DFT results

compound & system & theory & remark & quadrupole coupling C_Q of ⁷¹Ga [MHz] & field-gradient asymmetry η \\
\hline
melt-quenched amorphous InGaZnO$_{4}$ (quench rate 270 K/ps) & Ga atom (bonded to 4 O; 3.70 Å from the defect) at an O vacancy (charge +2; the missing O was bonded to 1 Ga and 2 Zn; nearest metals Ga at 2.0 Å, Ga at 3.0 Å, Zn at 3.0 Å, Zn at 3.0 Å and Ga at 3.1 Å) & r²SCAN & such values missed their lab check; a learned potential made the glass; includes a lasting rearrangement of the glass & -21.3 & 0.37 \\